Calculated properties

| formula | symmetry | case | theory | remark | result |
|---|---|---|---|---|---|
| ferroelectric orthorhombic HfO2 | - | lanthanum-silicon pair (LaHf–SiHf), lowest formation energy configuration for each q | DD-r2SCAN | not checked against measurements | lowest principal value of the elastic dipole (positive if it expands the crystal) (charge -1, Fermi level at the valence band top) 17.9 eV; middle principal value of the elastic dipole (positive if it expands the crystal) (charge -1, Fermi level at the valence band top) 23.4 eV; highest principal value of the elastic dipole (positive if it expands the crystal) (charge -1, Fermi level at the valence band top) 28.3 eV |
| α-quartz SiO2 | P3221 | vacancy of O next to a vacancy of Si, in its lowest form at each charge | DFT (r2SCAN) | the supercell may bias an open shell's anisotropy; depends on the cell's size; not checked against measurements | lowest principal value of the elastic dipole (positive if it expands the crystal) (charge -1, Fermi level at the valence band top) -26.3 eV; middle principal value of the elastic dipole (positive if it expands the crystal) (charge -1, Fermi level at the valence band top) 3.8 eV; highest principal value of the elastic dipole (positive if it expands the crystal) (charge -1, Fermi level at the valence band top) 11.2 eV |
| AlN | - | calcium-zirconium pair (CaAl–ZrAl), lowest formation energy configuration for each q | DFT (r2SCAN) | not checked against measurements | lowest principal value of the elastic dipole (positive if it expands the crystal) (charge 0) 19.8 eV; middle principal value of the elastic dipole (positive if it expands the crystal) (charge 0) 31.3 eV; highest principal value of the elastic dipole (positive if it expands the crystal) (charge 0) 31.4 eV |
| 3C-SiC | F-43m | Al on Si's site next to interstitial H, in its lowest form at each charge | DD-r2SCAN | not checked against measurements | lowest principal value of the elastic dipole (positive if it expands the crystal) (charge 0) 3.9 eV; middle principal value of the elastic dipole (positive if it expands the crystal) (charge 0) 10.1 eV; highest principal value of the elastic dipole (positive if it expands the crystal) (charge 0) 12.3 eV |